Computed values

DFT-LDA gives tetragonal RbPbI2Br [P4/mmm] (pressure: 1.5 GPa) (remark: doubtful: it includes the strain energy of another functional's geometry) a ΔH relative to Pmmm of 33.05 meV atom⁻¹.
PET-OMat-S+D3(BJ) (machine-learned potential) gives rhombohedral TiVO3 [R3c] (-2% (10-10) biaxial strain) an atomic volume of 10.4 Å^3/atom.
PET-MAD-S 1.6 (machine-learned potential) predicts that cubic Cs2SBrF6 [Fm-3m] has a compression modulus of 17 GPa.
rev-vdW-DF2 gives trigonal ordered ZrS1.5Se0.5 [P3m1] an atomic volume of 23.4 Å^3/atom.
DFT (PBE) predicts that ferroelectric NaNO2 has a largest N–ligand distance in the first coordination shell of 1.273 angstrom.
PET-OMAD-S (machine-learned potential) predicts that orthorhombic Cu3SiTe [Pmmm] has a lowest zone-center optical phonon frequency (negative if imaginary) of -123.0 1/cm.
MACE-MPA-0 (machine-learned potential) gives tetragonal ordered Ta0.5Nb0.5Co3 [P4/mmm] (uniaxially strained by +0.8% along [001]) an atomic volume of 12.2 Å^3/atom.
SevenNet-0+D3(BJ) (machine-learned potential) predicts that orthorhombic SrBaZr2O6 [Amm2] has a lowest zone-center optical phonon frequency (negative if imaginary) of -29.73 1/cm.